Within PBEsol, AgAsBr6Cs2 (Fm-3m) is found to have a CBM effective mass of 0.25 m₀.
Within GLLB-SC, Hf3N8Si3 (Pm) is found to have a CBM effective mass of 0.59 m₀.